r2SCAN gives Sb₂SeSTe (Cc) a mean distance between the antimony site and the 4 closest atoms of 2.839 Å.
HSE06 predicts that Ba₂Sb₂O₅ (P2₁/c) has a mean distance between the antimony site and the 4 closest atoms of 2.127 Å.
r2SCAN predicts that Al5Sb2As3 (Cm) has a mean distance between the antimony site and the 4 closest atoms of 2.641 Å.